Computed values

- ordered Cd0.5Hg0.5Se0.25Te0.75 (No. 8): r2SCAN average distance from Cd to its 4 nearest neighbors 2.799 Å, average distance from Hg to its 4 nearest neighbors 2.809 Å